Simulation summary

Q: What does r2SCAN give for a $\mathrm{Si_{Zr}}$ center in baddeleyite (zirconium dioxide) (spin magnetic moments of 0 and 1 μB in charge states 0 and -1, respectively, metastable in charge state 0) (remark: from an extrapolated curve; such values missed their lab check)?
A: The lattice relaxation energy in charge state -1, starting from the relaxed structure of charge state 0 is 1.37 eV and the Huang–Rhys factor for lattice relaxation after the charge-state change 0 → -1, evaluated in charge state -1 is 48.

Task: estimate the harmonic transition-state theory on r²SCAN+rVV10//rev-vdW-DF2 result for the dissociation of adsorbed CH$_{3}$CH$_{2}$I into adsorbed CH$_{2}$CH$_{2}$I and H on Ru(0001) (remark: the same calculation in rev-vdW-DF2 missed its lab check on barriers; the saddle is mainly another motion than the bond's breaking; a reactant or product has no intact minimum; further bonds break past the saddle).
Answer: log10 k$_{f}$(200 °C) in s⁻¹ 12.3, log10 k$_{f}$(300 °C) in s⁻¹ 12.5, log10 k$_{f}$(400 °C) in s⁻¹ 12.6 and log10 of the reaction probability per gas-surface collision at 300 °C 0.0

Q: What does ωB97M-V//ωB97X-D3(BJ) give for an intermediate of the gas-phase ligand exchange InF3 + Al(CH3)2Cl → InClF2 + Al(CH3)2F (singlet, with both the old and the new bonds) (remark: not checked against measurements)?
A: The enthalpy relative to the separated reactants at 298 K is -209.1 kJ mol⁻¹.

Task: estimate the r²SCAN+rVV10 result for RuCp2 adsorbed on α-cristobalite SiO2(101) with 4.9 single silanols per nm² (0.61 intact molecules per nm²).
Answer: shortest non-bonded adsorbate Ru to surface H distance 2.58 Å and maximum change in Ru–C bond length upon adsorption 0.020 Å

Task: estimate the RPBE//r²SCAN+rVV10 result for the reaction AlBr* + 2 F* → AlF2Br(g) at the added Al atom (originally bonded to 5 F) on α-AlF3(01-12) with one added AlF3 unit (1.92 nm² cell) (remark: not checked against measurements).
Answer: energy cost of releasing the etch product from the surface into the gas phase 1.67 eV

Task: estimate the r²SCAN+rVV10 result for one Al adatom on freestanding monolayer h-BN with a single V_B, in-plane lattice expanded by 2% biaxially (remark: not checked against measurements; the saddle is unconfirmed; leaving the opening costs more).
Answer: through-plane migration barrier across the sheet from the landing site 0.00 eV

Task: estimate the r²SCAN+rVV10 result for the reaction SnCl4(g) → SnCl3* + Cl* (dissociative adsorption) at two bonded surface atoms (bare Si and bare Si) on otherwise H-covered Si(110) (1.25 nm² cell).
Answer: new Sn-Si bond length in the product 2.64 Å and new Cl-Si bond length in the product 2.08 Å

Task: estimate the TASK on r²SCAN+rVV10 geometries result for a wurtzite-type Al$_{0.67}$Sc$_{0.33}$N(0001) capacitor with Ti-terminated TiN(111) electrodes at zero bias (8 cation planes thick, ordered alloy with zigzag chains of the rarer cation, rock-salt TiN strained to fit the film, single domain, with 1/3 N added for each outermost cation at its top interface, polarized away from the top interface) (remark: not checked against measurements; the electrode is strained by up to 5.6%; an interface reacted; carriers spilled into the film in r2SCAN+rVV10, so barriers and fields reflect a pinned band edge, not the interface).
Answer: ΔΦ$_{Bn}$ (top interface, vs. stoichiometric interface) -1.24 eV